- LiMg$_{3}$O$_{4}$Rb [Cm, monoclinic]: GGA-PBEsol shear modulus (Hill average) 45.95 GPa, Young's modulus (Hill average) 115.5 GPa, Poisson's ratio (Hill average) 0.257, longitudinal speed of sound in a polycrystal 6.479 km/s, transverse speed of sound in a polycrystal 3.707 km/s
- Al$_{2}$AsIn$_{2}$Sb$_{3}$ [Pmm2, orthorhombic]: PET-OMat-S (machine-learned potential) shear modulus (Hill average) 23.82 GPa, Young's modulus (Hill average) 60.80 GPa, Poisson's ratio (Hill average) 0.276, Vickers hardness (empirical estimate) 3.597 GPa, longitudinal speed of sound in a polycrystal 4.011 km/s, transverse speed of sound in a polycrystal 2.231 km/s
- Na2AgTlCl6 [R3]: GGA-PBEsol shear modulus (Hill average) 8.02 GPa, Young's modulus (Hill average) 22.12 GPa, elastic constant C11 41.43 GPa, elastic constant C12 26.39 GPa, elastic constant C13 24.51 GPa, elastic constant C33 39.40 GPa
- C$_{2}$Mo$_{2}$Nb [R$\bar{3}$m, rhombohedral]: PET-OMAD-S (machine-learned potential) shear modulus (Hill average) 63.17 GPa, Young's modulus (Hill average) 175.4 GPa, elastic constant C11 407.0 GPa, elastic constant C12 168.9 GPa, elastic constant C13 197.3 GPa, elastic constant C33 421.8 GPa
- Ni$_{3}$RuSi$_{8}$ [Pm$\bar{3}$m, cubic]: GFN1-xTB (tight binding) shear modulus (Hill average) 13.79 GPa, Young's modulus (Hill average) 39.70 GPa, elastic constant C11 114.8 GPa, elastic constant C12 107.3 GPa, elastic constant C44 30.45 GPa, Poisson's ratio (Hill average) 0.440
- Ba$_{4}$NP [P2/m, monoclinic]: MACE-MPA-0 (machine-learned potential) shear modulus (Hill average) 5.89 GPa, Young's modulus (Hill average) 15.71 GPa, Poisson's ratio (Hill average) 0.334, longitudinal speed of sound in a polycrystal 2.467 km/s, transverse speed of sound in a polycrystal 1.231 km/s, elastic Debye temperature 118.0 K
- Mg3CdAt8 [I-42m]: rVV10 shear modulus (Hill average) 5.57 GPa, Young's modulus (Hill average) 14.93 GPa, highest zone-centre vibration of the computed cell 280.3 cm⁻¹, energy of mixing from MgAt2 and CdAt2 in the P42/nmc structure 0.488 meV/atom, Poisson's ratio (Hill average) 0.341
- kesterite-type CZGSe: SevenNet-l3i5 (machine-learned potential) shear modulus (Hill average) 20.85 GPa, Young's modulus (Hill average) 55.95 GPa, elastic constant C11 76.66 GPa, elastic constant C12 50.18 GPa, elastic constant C13 50.13 GPa, elastic constant C33 76.43 GPa
- AgCl$_{4}$In [I$\bar{4}$, tetragonal]: PET-MAD-S 1.6+D3(BJ) (machine-learned potential) shear modulus (Hill average) 3.40 GPa, Young's modulus (Hill average) 9.32 GPa, elastic constant C11 14.95 GPa, elastic constant C12 10.30 GPa, elastic constant C13 10.96 GPa, elastic constant C33 15.04 GPa
- In$_{2}$N$_{6}$Sc$_{3}$Y [P3m1, trigonal]: PET-OMat-S (machine-learned potential) shear modulus (Hill average) 111.9 GPa, Young's modulus (Hill average) 277.1 GPa, elastic constant C11 343.4 GPa, elastic constant C12 103.0 GPa, elastic constant C13 86.29 GPa, elastic constant C33 348.3 GPa
- B$_{2}$BrClO$_{6}$Sr$_{4}$ [P3m1, trigonal]: MACE-MPA-0+D3(BJ) (machine-learned potential) shear modulus (Hill average) 28.24 GPa, Young's modulus (Hill average) 73.43 GPa, elastic constant C11 135.4 GPa, elastic constant C12 50.70 GPa, elastic constant C13 28.67 GPa, elastic constant C33 85.59 GPa
- CoRu$_{7}$ [Fm$\bar{3}$m, cubic]: PET-OMat-S (machine-learned potential) shear modulus (Hill average) 165.2 GPa, Young's modulus (Hill average) 414.5 GPa, elastic constant C11 422.9 GPa, elastic constant C12 210.2 GPa, elastic constant C44 222.0 GPa, Poisson's ratio (Hill average) 0.254
- Hf$_{2}$P$_{2}$SeTe [Imm2, orthorhombic]: BEEF-vdW shear modulus (Hill average) 73.53 GPa, Young's modulus (Hill average) 177.9 GPa, Poisson's ratio (Hill average) 0.210, longitudinal speed of sound in a polycrystal 4.836 km/s, transverse speed of sound in a polycrystal 2.930 km/s, elastic Debye temperature 353.9 K
- Al$_{6}$AsN$_{5}$ [P31m, trigonal]: GGA-PBEsol shear modulus (Hill average) 93.13 GPa, Young's modulus (Hill average) 235.4 GPa, elastic constant C11 298.3 GPa, elastic constant C12 114.6 GPa, elastic constant C13 86.65 GPa
- CuInSb [P4/nmm, tetragonal]: MACE-MPA-0 (machine-learned potential) shear modulus (Hill average) 11.69 GPa, Young's modulus (Hill average) 32.76 GPa, elastic constant C11 69.40 GPa, elastic constant C12 59.87 GPa, elastic constant C13 41.38 GPa, elastic constant C33 76.26 GPa
- As$_{5}$Ga$_{6}$P [C222, orthorhombic]: PET-OMAD-S (machine-learned potential) shear modulus (Hill average) 37.82 GPa, Young's modulus (Hill average) 95.21 GPa, Poisson's ratio (Hill average) 0.259, Vickers hardness (empirical estimate) 5.711 GPa, longitudinal speed of sound in a polycrystal 4.761 km/s, transverse speed of sound in a polycrystal 2.717 km/s